DFT results

DFT (PBEsol) run on wurtzite SiC, uniaxial strain ε = +1.2% along [1-100] finished: min. optical phonon freq. at Γ (imag. as negative) = 252.4 cm^-1, average high-frequency dielectric constant = 7.178; vs measured: unstrained SiC (2H, P63mc): electronic permittivity = 6.51 (in the basal plane)
MACE-MPA-0 (machine-learned potential) run on NaOsCa2O6 (Fm-3m) finished: min. optical phonon freq. at Γ (imag. as negative) = -229.6 cm^-1
SevenNet-0 (machine-learned potential) run on ThNi2H2 (No. 191) finished: min. optical phonon freq. at Γ (imag. as negative) = -186.3 cm^-1
DFT (PBE) run on TiSiO4 (No. 65), keeping the GeSiO4 lattice finished: min. optical phonon freq. at Γ (imag. as negative) = 131.5 cm^-1